According to DFT-PBE, Cr substituting for Fe in Fe2CoZn (P4/mmm) (25% Cr) (remark: doubtful) has a relative change in volume per atom of -0.555 %.
At the DFT-PBEsol level, Ta at the Mo position (Ta_Mo) in tetragonal ordered W0.5Mo0.5O3 (P4cc) (1/4 substitution) (remark: doubtful) shows a relative change in volume per atom of 4.733 %.
At the rev-vdW-DF2 level, In at the Sn position (In_Sn) in orthorhombic tin monosulfide (Pnma) (In doping level: 25%) (remark: doubtful) shows a relative change in volume per atom of -3.090 %.
At the DFT-PBEsol level, Ru at the Co position (Ru_Co) (site 6 of 10) in monoclinic Co5Fe (Cm) (Ru doping level: 10%) (remark: doubtful: the cell may not be fully relaxed) shows a relative change in volume per atom of 2.408 %.
According to DFT-PBE, Se at the As position (Se_As) (site 1 of 2) in trigonal Ga2NAs (P3m1) (1/8 substitution) (remark: doubtful) has a relative change in volume per atom of 1.192 %.
At the DFT-PBE level, Mn at the Mo position (Mn_Mo) in trigonal MoVO2 (P-3m1) (Mn doping level: 11.1%) (remark: doubtful) shows a relative change in volume per atom of -0.541 %.
According to DFT-PBEsol, Hg at the In position (Hg_In) in rhombohedral Cu3InO2 (R-3m) (1/4 substitution) (remark: doubtful) has a relative change in volume per atom of 0.537 %.
According to DFT (r2SCAN), Cd at the In position (Cd_In) (site 2 of 5) in orthorhombic BiIn7Ag4 (Amm2) (Cd doping level: 14.3%) has a relative change in volume per atom of -1.328 %.
At the DFT (r2SCAN) level, Zn substituting for Li in Na2LiAlH6 (Fm-3m) (1 in 4) (remark: doubtful) shows a relative change in volume per atom of 2.766 %.
At the DFT-PBE level, N at the O position (N_O) in tetragonal Cu2SrO2 (I41/amd) (N doping level: 12.5%) (remark: doubtful) shows a relative change in volume per atom of 0.942 %.
According to DFT-PBE, Ti at the Al position (Ti_Al) in cubic aluminum fluoride (1/8 substitution) (remark: doubtful) has a relative change in volume per atom of -0.026 %.
According to DFT-PBEsol, Ca at the Rb position (Ca_Rb) in cubic PtCsRbI6 (F-43m) (1/4 substitution) has a relative change in volume per atom of -2.003 %.
According to DFT-PBE, S at the Se position (S_Se) in pyrite-type copper diselenide (S doping level: 12.5%) (remark: doubtful) has a relative change in volume per atom of -1.938 %.